At the r²SCAN level, Zr-site Hf (site 2 of 3) in TiZr₇N₈ [No. 123] (1 in 14) shows a density of states N(E) averaged over approximately EF ± 0.4 eV of 0.334 states/eV per atom.
At the r²SCAN level, the (110) surface of AuIrLa₃ [No. 63] (11.9 Å film) shows a surface energy γ of 0.93 J/m^2.
At the GGA-PBEsol level, a neutral Zn vacancy in BaZnCr2O8 [R-3] (48-atom cell) shows a total spin moment per cell of 2 Bohr magnetons and a largest local magnetic moment (spin contribution) of 0.095 Bohr magnetons.
At the HSE level, a neutral Pb antisite on the Te site (next to 1 Mg, 2 Pb and 3 Sn) in Sn₂PbMgTe₄ [No. 10] (32-atom cell, from the pure elements) (remark: doubtful: it includes the strain energy of another functional's geometry) shows a ΔEf of 2.00 eV.